With LDA, we obtain for the (001) surface plane of MgInBr3 (space group Pnma, orthorhombic) (t_film = 22.7 Å) an ionisation energy of 6.08 eV.